Calculated properties

antiperovskite SnSr3O (Pm-3m)
functional: PET-MAD-S 1.6 (machine-learned potential)
polycrystalline P-wave velocity: 4.519 km/s
transverse wave speed cT in a polycrystalline solid: 2.747 km/s
Debye characteristic temperature from elastic data: 299.8 K

Zn6FeIr (Pmm2)
functional: r²SCAN
remark: not the ground state
polycrystalline P-wave velocity: 4.561 km/s
transverse wave speed cT in a polycrystalline solid: 2.345 km/s
Debye characteristic temperature from elastic data: 328.6 K

Cs2NaIrO6 (Fm-3m)
functional: MACE-MPA-0 (machine-learned potential)
polycrystalline P-wave velocity: 3.254 km/s
transverse wave speed cT in a polycrystalline solid: 1.432 km/s
Debye characteristic temperature from elastic data: 185.7 K

Al5FePdSr (Imm2)
functional: GGA-PBEsol
polycrystalline P-wave velocity: 5.420 km/s
transverse wave speed cT in a polycrystalline solid: 3.058 km/s
Debye characteristic temperature from elastic data: 386.4 K